GaIn2P3 in I-4m2, no. 119 was studied in DFT (LDA) (remark: doubtful: it includes the strain energy of another functional's geometry), where its formation energy equals -0.23 eV atom⁻¹.